DFT results

Within r²SCAN-D4//ωB97X-D3(BJ), dissociative ionization of gaseous IrBr(CO)2 into Ir(CO)2 + Br⁺ + 2 e⁻ by electron impact (remark: not checked against measurements; includes a large, rough spin-orbit shift) is found to have a 0 K thermochemical threshold energy of 15.48 eV.
Within B2GP-PLYP-D3(BJ)//ωB97X-D3(BJ), the gas-phase dissociative electron attachment e⁻ + Ca(O2CH)2 → Ca(O2CH) + O2CH⁻ (remark: not checked against measurements) is found to have a 0 K thermochemical threshold energy of 2.29 eV.
Within B2GP-PLYP-D3(BJ)//ωB97X-D3(BJ), the gas-phase dissociative electron attachment e⁻ + Ga(NCO) → Ga + NCO⁻ (remark: not checked against measurements) is found to have a 0 K thermochemical threshold energy of 1.18 eV.
the gas-phase ion-pair formation e⁻ + Ru(CO)3(NMe3) → Ru(CO)3⁻ + NMe3⁺ + e⁻ was studied in PBE0-D3(BJ)//ωB97X-D3(BJ) (remark: not checked against measurements), where its 0 K thermochemical threshold energy equals 7.31 eV.
Within PBE0-D3(BJ)//ωB97X-D3(BJ), the gas-phase dissociative ionization e⁻ + ZnCl2(NMe3) → ZnCl(NMe3) + Cl⁺ + 2 e⁻ (remark: not checked against measurements) is found to have a 0 K thermochemical threshold energy of 17.59 eV.
the gas-phase ion-pair formation e⁻ + Al(iPr)3 → Al(iPr)2⁺ + iPr⁻ + e⁻ was studied in r²SCAN-D4//ωB97X-D3(BJ) (remark: not checked against measurements), where its 0 K thermochemical threshold energy equals 9.14 eV.
the gas-phase dissociative electron attachment e⁻ + SnH2(NMe2) → SnH2 + NMe2⁻ was studied in B2GP-PLYP-D3(BJ)//ωB97X-D3(BJ) (remark: not checked against measurements), where its 0 K thermochemical threshold energy equals 1.17 eV.
Within ωB97M-V//ωB97X-D3(BJ), the gas-phase dissociative ionization e⁻ + NiCl2(NCMe) → NiCl(NCMe) + Cl⁺ + 2 e⁻ (NCMe: acetonitrile) (remark: not checked against measurements; the double hybrid and the other functionals disagree) is found to have a 0 K thermochemical threshold energy of 15.94 eV.
Within B2GP-PLYP-D3(BJ)//ωB97X-D3(BJ), the gas-phase dissociative ionization e⁻ + TeHMe → TeH + CH3⁺ + 2 e⁻ (remark: not checked against measurements) is found to have a 0 K thermochemical threshold energy of 11.91 eV.
Within r²SCAN-D4//ωB97X-D3(BJ), the gas-phase EI fragmentation HfCl2Br2 + e⁻ → [HfClBr2]⁺ + Cl + 2e⁻ (remark: not checked against measurements) is found to have a 0 K thermochemical threshold energy of 12.88 eV.
Within CCSD(T)//ωB97X-D3(BJ), the gas-phase dissociative ionization e⁻ + AuH → Au⁺ + H + 2 e⁻ (remark: not checked against measurements) is found to have a 0 K thermochemical threshold energy of 12.26 eV.
Within CCSD(T)//ωB97X-D3(BJ), the gas-phase dissociative electron attachment e⁻ + W(CO)2(N2) → W(CO)2⁻ + N2 (remark: not checked against measurements; some of this molecule's thresholds have a large triples correction) is found to have a 0 K thermochemical threshold energy of -0.46 eV.
Within B2GP-PLYP-D3(BJ)//ωB97X-D3(BJ), the gas-phase dissociative ionization e⁻ + HfHF3 → HfHF2 + F⁺ + 2 e⁻ (remark: not checked against measurements) is found to have a 0 K thermochemical threshold energy of 24.49 eV.
Within ωB97M-V//ωB97X-D3(BJ), the gas-phase ion-pair formation e⁻ + Mo(MeCp)2 → Mo(MeCp)⁺ + MeCp⁻ + e⁻ (remark: not checked against measurements) is found to have a 0 K thermochemical threshold energy of 9.44 eV.
the gas-phase dissociative electron attachment e⁻ + Nb(NtBu)F2 → NbF2 + NtBu⁻ was studied in ωB97M-V//ωB97X-D3(BJ) (remark: not checked against measurements), where its 0 K thermochemical threshold energy equals 4.80 eV.
the gas-phase dissociative electron attachment e⁻ + BH2(tBu) → BH2 + tBu⁻ was studied in CCSD(T)//ωB97X-D3(BJ) (remark: not checked against measurements), where its 0 K thermochemical threshold energy equals 4.11 eV.